With r²SCAN+rVV10, we obtain for monoclinic HfTaTeSSe2 (Pm, monoclinic) a shortest distance from Ta to its first shell of neighbours of 2.494 Å and a longest distance from Ta to its first shell of neighbours of 2.795 Å.
Calculations on monoclinic ordered Ta2.5Nb0.5S4 (Pm, monoclinic) with r2SCAN meta-GGA yield a shortest distance from Ta to its first shell of neighbours of 2.453 Å and a longest distance from Ta to its first shell of neighbours of 2.848 Å.
Calculations on monoclinic intermetallic TaVCo2 (P21/m, monoclinic) with r2SCAN meta-GGA yield a shortest distance from Ta to its first shell of neighbours of 2.492 Å and a longest distance from Ta to its first shell of neighbours of 3.246 Å.